Calculated properties

According to r²SCAN ΔSCF, interstitial Y in diamond cubic Si in Fd-3m (charge +3, atom: Si with 4 Si at 2.31 to 2.52 Å and 1 Y at 2.61 Å, 2.6 Å from the defect) (remark: such values missed their lab check; one k-point can split like atoms by about 0.3 eV; the frozen core may make Si's shifts 10 to 20% too large) has a change in silicon 2p binding energy from its perfect-crystal value of 1.42 eV, an initial-state Si 2p binding-energy shift with respect to the pristine crystal of 1.56 eV and a final-state relaxation contribution to the Si 2p BE shift from the perfect-lattice value of -0.14 eV.
At the PBE0-D3(BJ) level, gaseous VF4 shows a coordination bond length V-F, central atom to ligand of 1.717 Å, a central V atomic charge from intrinsic atomic orbitals of 1.80 e and a Q_Bader of the central V of 2.37 e.
At the HISS level, a V_O complex with 2 N replacing 2 neighboring O, near the a-HfO2/a-In2O3 interface (0.6 Å into the amorphous In2O3 from interface 1) (remark: one site in one model; the glass itself may hold the carrier; the defect moves or rebonds away from this site; includes a wider rearrangement of the stack; an unsure charge correction; the same calculation in HSE06 missed its lab check) shows an E_t − E_v (+3/+2), a-In2O3 of 2.88 eV.
According to r2SCAN, a free-standing 1.98 nm diameter [110] nanowire of aluminum (Al) in #225 (55 atoms per repeat) has a mean bond-length relaxation (d_relaxed − d_ideal)/d_ideal from the ideal cut of -0.3 % and a max. NW cross-sectional width (nucleus to nucleus) of 19.5 Å.
According to ωB97X-D3(BJ), gaseous Sc(NH2)2 (name: diamidoscandium) has a central atom–ligand distance d(Sc–N) of 1.976 Å and an angle N-Sc-N of 123 deg.
At the r2SCAN level, vacancy-assisted diffusion of substitutional silicon on gallium sites in wurtzite gallium nitride in #186 (path: the lowest for long-range travel within one plane, charge -2) (remark: a rival form or path lies close; not checked against measurements) shows a minimum eigenvalue of ΔP_ij = P_ij(saddle) − ⟨P_ij(ground state)⟩, averaged over orientations, P being the elastic dipole tensor (positive for expansion) of -12.2 eV, an intermediate principal value of the saddle-point elastic dipole tensor relative to the orientation-averaged ground state (positive = expansive) of -9.0 eV and a ΔP_max, largest principal elastic dipole of the transition state after subtracting the orientation-averaged ground-state dipole (positive for dilatation of the crystal) of 5.1 eV.
According to harmonic transition-state theory on r²SCAN+rVV10//rev-vdW-DF2, decomposition of surface-bound SiCl2I2 to SiCl2I* and I* on Ru/Si-terminated CsCl-type RuSi (110) (remark: the same calculation in rev-vdW-DF2 missed its lab check on barriers; it probably has a faster way to split) has a decadic logarithm of the forward rate coefficient in s⁻¹ at 200 °C of 9.5, a decadic logarithm of the forward rate coefficient in s⁻¹ at 300 °C of 10.2, a decadic logarithm of the forward rate coefficient in s⁻¹ at 400 °C of 10.6, a common logarithm of the rate constant of the back reaction in s⁻¹ per site, at 300 °C and unit coverages of -6.1 and a log10 of the reactive uptake coefficient per gas-surface collision at T = 300 °C of 0.0.
At the ωB97M-V//ωB97X-D3(BJ) level, gaseous SiH(NMe2) (name: (dimethylamido)hydridosilicon) shows a cation energy change on optimisation from the neutral molecule's geometry of -0.37 eV.
According to PBEsol on r²SCAN+rVV10 geometries, perovskite SrHfO3 with 1 Hf replaced by Mg and 2 Sr by La in a supercell of 8 formula units (lowest arrangement found, stress-free, space group P1, pseudocubic axes a ≤ b ≤ c) (remark: this method missed its lab check) has a clamped-ion permittivity ε_∞,a of 4.45, an electronic dielectric constant ε_∞ along b of 4.50 and an ε_∞ (E ∥ c) of 4.51.
According to RPBE//rev-vdW-DF2, the reaction NH2* + O* → NH* + OH* on Si-terminated NbSi2(10-12) (remark: not checked against measurements; the surface itself rearranges) has a reaction energy at infinite separation of the adsorbed species of 0.45 eV.
According to r²SCAN+rVV10, the etch step *MoCl4 + *Cl → MoCl5(g) (the Mo is an adatom, and takes Cl from the terrace) on Mo(110) with 5.4 Cl per nm² on its terrace (1.12 nm² cell) (remark: not checked against measurements) has a kinetic barrier of 0.84 eV and an energy barrier of the back reaction from the adsorbed products of 0.57 eV.
At the rev-vdW-DF2//r²SCAN+rVV10 level, the reaction [C2H3O2]* + Ti(NMe2)4 → NMe2* + [C2H3O2]Ti(NMe2)3 (Ti(NMe2)4 = tetrakis(dimethylamido)titanium) at a full inhibitor layer of acetic acid (bound by AcOH + OH* → C2H3O2* + H2O; 3.4 per nm²), less one molecule per cell, on amorphous SiO2 with 4.1 OH per 100 Å² of surface (1.45 nm² cell) (remark: not checked against measurements; an unconfirmed saddle; one patch of a glass that a learned potential made; the slab has a lower form) shows an apparent barrier (transition state vs. separated reactants) of 0.07 eV and an activation barrier relative to the adsorbed state of 0.77 eV.
At the LAK ΔSCF on r²SCAN geometries level, an In atom (with a share of the trapped electrons; neighbours O at 2.13, 2.21, 2.27 and 2.27 Å; nearest metal In at 2.72 Å; 5.64 Å from the defect) at interstitial H (charge -1; as a hydroxyl; nearest metals In at 2.6 Å, In at 2.6 Å, In at 2.6 Å, In at 2.8 Å and In at 3.1 Å) in a-In-Ga-O (cation ratio In:Ga = 3:1) (remark: not checked against measurements; a learned potential made the glass; it may ionize in a larger cell; metals trap two of the electrons, and in HSE06 such forms are almost never as stable as charge +1; includes a lasting rearrangement of the glass; without the cell's charged background, about 0.2 eV higher per unit of positive charge) shows an In 3d chemical shift in binding energy, referenced to the average of all In sites in the defect-free film of -0.84 eV.
At the r²SCAN+rVV10 level, zinc blende AlN with Er on 4.17% of the cation sites (stress-free, one quasi-random Al46Er2N48 cell) shows a mean q_B(Al) of 2.49 e, a mean q_B(Er) of 1.87 e and a mean q_B(N) of -2.46 e.
According to transition-state theory with Eckart tunneling on r²SCAN-D4//ωB97X-D3(BJ), the oxidative addition reaction Ru(CO)3 + CH3CH2I → Ru(C2H5)I(CO)3 in the gas phase (remark: the same calculation in ωB97M-V missed its lab check on rates; a lower saddle may exist; part of the path wasn't followed, so the barrier may be higher; overstated, as the saddle lies below the reactants; may be far slower at low pressure; backside and radical paths weren't searched) has a log₁₀[k_∞(100 °C)/(cm³ molec⁻¹ s⁻¹)] of -9.6, a log₁₀[k_∞(200 °C)/(cm³ molec⁻¹ s⁻¹)] of -9.6, a log₁₀[k_∞(300 °C)/(cm³ molec⁻¹ s⁻¹)] of -9.6 and a log₁₀[k_∞(400 °C)/(cm³ molec⁻¹ s⁻¹)] of -10.0.
According to DD-r²SCAN, rhodium at the gallium position in IGZO (InGaZnO4) in #10 (with its cations ordered, in its lowest form at each charge) (remark: not checked against measurements) has a V_rel (q = +2, E_F = VBM) of 8.2 Å3, a relaxation volume of the defect with charge +2, electron chemical potential at the CBM of 15.6 Å3, a linear strain dependence of the formation energy under in-plane biaxial tension on (001), defect charge +2, Fermi level pinned at the valence band edge of 32 meV/% and a dE^f/dε under [100] uniaxial tension, charge state +2, E_F = E_V of -13 meV/%.
At the vdW-DF2 level, CN adsorbate on the clean (111) surface of copper (coverage 1.14 per nm², intact) shows a shortest bond length between an C atom of the adsorbate and an Cu atom of the surface of 2.12 Å.
At the harmonic transition-state theory on r²SCAN+rVV10//rev-vdW-DF2 level, the adsorbed-state dissociation Ni(CH3CH(CH3)NC(CH3)NC(CH3)CH3)* → Ni* + CH3CH(CH3)NC(CH3)NC(CH3)CH3* on NiAl(110) terminated by both Al and Ni (remark: the same calculation in rev-vdW-DF2 missed its lab check on barriers) shows a decadic logarithm of the forward rate coefficient in s⁻¹ at 200 °C of 4.1, a decadic logarithm of the forward rate coefficient in s⁻¹ at 300 °C of 5.6, a decadic logarithm of the forward rate coefficient in s⁻¹ at 400 °C of 6.7 and a common logarithm of the rate constant of the back reaction in s⁻¹ per site, at 300 °C and unit coverages of 9.0.
At the r²SCAN+rVV10 level, Si(OEt)4 adsorbed on bare NiSi(010), in the setting Pnma, whose b is the shortest axis (coverage 0.44 per nm², intact) (remark: the thin slab distorts; the surface is metastable, as it has a lower form) shows a surface distortion energy of 0.10 eV, an adsorbate strain energy (distortion/interaction analysis) of 0.45 eV, an interaction energy between the distorted adsorbate and distorted surface of -2.14 eV and a ΔE_c,nl on adsorption (nonlocal dispersion term) of -0.86 eV.
According to r²SCAN+rVV10//rev-vdW-DF2, scission of surface-bound Rh(C2H5)(CO)2 into surface-bound Rh(CO)2 and C2H5 on the Al/Rh termination of RhAl(110) (remark: this method puts whole depositions too far uphill) has a reaction energy at infinite separation of the adsorbed species of -0.21 eV.
At the B2GP-PLYP-D3(BJ)//ωB97X-D3(BJ) level, the gas-phase dissociation nPrOH → CH2CH2OH + CH3 (parent molecule: 1-propanol) (remark: not checked against measurements) shows a bond dissociation energy at 0 K of 3.70 eV.
At the RPBE + transition-state theory with r²SCAN vibrations level, Ni on Si's site paired with one Si vacancy in nickel disilicide (NiSi2) in #225 (remark: the same calculation in r2SCAN missed its lab check on diffusion in compounds) shows a log10(D_defect / cm² s⁻¹) at 300 °C of -14.0.
According to harmonic transition-state theory on r²SCAN+rVV10//rev-vdW-DF2, HCl* + O* → OH* + Cl* on the Si-terminated IrSi(011) surface (b < a < c) (remark: the same calculation in rev-vdW-DF2 missed its lab check on barriers) has a log10 of the site-normalized forward rate constant in s⁻¹ at unit coverages, 200 °C of 11.5, a log10 of the site-normalized forward rate constant in s⁻¹ at unit coverages, 300 °C of 11.8, a log10 of the site-normalized forward rate constant in s⁻¹ at unit coverages, 400 °C of 12.0 and a common logarithm of the rate constant of the back reaction in s⁻¹ per site, at 300 °C and unit coverages of -10.5.
According to PBE0-D3(BJ), the gas-phase reaction GeH3(SMe) → GeH2 + MeSH (remark: not checked against measurements) has a heat of reaction at 298 K (ΔH, negative if exothermic) of 197.9 kJ/mol and an entropy of reaction at 298 K and 1 bar of 150 J/(mol K).
According to r²SCAN on r²SCAN+rVV10 geometries, a surface Hf atom (bonded to 6 O; 0.9 Å below the adsorbate-free surface's top heavy atom) beside reacted SiH4 (split into SiH3 (on Hf and O) and H (on Hf)) on bare monoclinic HfO2(001) (coverage 0.95 per nm²) (remark: the surface is metastable, as it has a lower form; other products may be lower) has a net Bader charge of the hafnium atom in the ground state of 2.63 e and a Bader charge of Hf with the core hole (hole charge included) of 2.77 e.
At the r²SCAN+rVV10 level, the reaction Zn(CO)* + CO(g) → Zn(CO)2* at a top Zn atom (originally bonded to 4 F and 1 O) on F-terminated wurtzite ZnO(10-10) with 11.9 F/nm² (1.34 nm² cell) (remark: not checked against measurements; a state may be metastable; the surface is metastable, as it has a lower form) shows a ligand-uptake reaction energy of -0.69 eV.
According to collision theory for hard spheres 5 Å across, the gas-phase insertion Pt(CH3)2(cod) + SiH2 → Pt(SiH2CH3)(CH3)(cod) (cod: 1,5-cyclooctadiene) (remark: not checked against measurements; no saddle was found, and the real rate may be far lower; may be far slower at low pressure) has a base-10 logarithm of an upper limit to the limiting high-pressure rate constant k_∞ in cm³ molecule⁻¹ s⁻¹ at 100 °C of -9.4, a base-10 logarithm of an upper limit to the limiting high-pressure rate constant k_∞ in cm³ molecule⁻¹ s⁻¹ at 200 °C of -9.3, a base-10 logarithm of an upper limit to the limiting high-pressure rate constant k_∞ in cm³ molecule⁻¹ s⁻¹ at 300 °C of -9.3 and a base-10 logarithm of an upper limit to the limiting high-pressure rate constant k_∞ in cm³ molecule⁻¹ s⁻¹ at 400 °C of -9.2.
According to HSE06 on r²SCAN geometries, an O atom (neighbours Zn at 1.83 Å (which has 3 O), In at 2.09 Å (5 O), In at 2.11 Å (6 O); 2.98 Å from the defect) at an O vacancy (charge +2; the missing O was bonded to 2 In and 2 Zn; nearest metals Zn at 1.9 Å, In at 2.2 Å, In at 2.3 Å, Zn at 2.5 Å and In at 3.6 Å) in amorphous 3:1:2 indium-gallium-zinc oxide (remark: such values missed their lab check; a learned potential made the glass) has a ¹⁷O NMR quadrupolar coupling parameter C_Q of 4.39 MHz and a η_Q of 0.16.
At the CCSD(T)//ωB97X-D3(BJ) level, dissociative electron capture by gaseous BH(OH2) to form the BH⁻ anion and neutral H2O (remark: not checked against measurements; a structure keeps a stray imaginary mode; the neutral has a lower form) shows a thermochemical threshold at 0 K of 0.11 eV.
At the r²SCAN-D4/SMD//B3LYP-D4 level, the aqueous cleavage of the Si-N bond of Si(OH)3-NHSiH3 (a cluster model of silicon nitride) by water (helped by H2PO4⁻) (3 further explicit waters, etchant at 1 mol/L, associative path) (remark: this method missed its lab check) shows a ΔG of the reactant complex vs. separated reactants (25 °C) of 0.1 kJ/mol, a Gibbs energy of activation Δ‡G for TS1 measured from the isolated reactants (formation of the Si-O bond, 25 °C) of 47.5 kJ/mol, a free energy of intermediate 1 (adduct) at 25 °C with respect to the separated reactants of 30.0 kJ/mol, a ΔG(separated reactants → adduct Int2) at 25 °C of 14.7 kJ/mol, a relative Gibbs energy of TS3 (Si-N scission, 25 °C, separated reactants = 0) of 27.7 kJ/mol and a Gibbs free energy change from the separated reactants to the product complex at 25 °C of -36.0 kJ/mol.
According to r²SCAN+rVV10, an Ti adatom on suspended graphene containing a divacancy (DV) (where it lands) (remark: this method missed its lab check) has a distance from the sheet's mid-plane of 0.86 Å.
According to PBEsol, rutile TiO2 ((101) film at -2% biaxial strain, space group P21/c) (remark: not checked against measurements) has a lowest optical phonon frequency ω(Γ) for the 24-atom cell with no LO-TO correction of 44 cm⁻¹ and a highest optic-mode wavenumber at the Brillouin-zone centre (cell of 24 atoms, LO–TO splitting omitted) of 826 cm⁻¹.